Crystal & Symmetry & System & Functional & Remark & Result \\
\hline
ZrB2 & P6/mmm & Ga migration by the vacancy mechanism, on Zr's site, paired with a vacancy of Zr & r2SCAN & this method missed its lab check; may not be converged with the cell's size & activation energy of diffusion at a fixed vacancy concentration 4.22 eV \\
amorphous 2:3:1 indium-gallium-zinc oxide & - & O atom (bonded to 3 Ga; 3.46 Å from the defect) at interstitial H (charge -1; as a hydroxyl; nearest metals Ga at 2.3 Å, Ga at 2.4 Å, In at 2.7 Å, In at 2.8 Å and In at 3.0 Å) & HSE06 on r²SCAN geometries & such values missed their lab check; a learned potential made the glass; metals trap two of the electrons, and in HSE06 such forms are almost never as stable as charge +1; includes a lasting rearrangement of the glass & quadrupole coupling C_Q of ¹⁷O 5.70 MHz \\